Computed values

hafnium zirconium titanium oxide (HfZr3TiO10) [R3m] / PBEsol+DMFT / calculated band gap: 3.26 eV
rubidium potassium silver telluride (RbKAg2Te2) [P-3m1] / B3PW91 / calculated band gap: 1.66 eV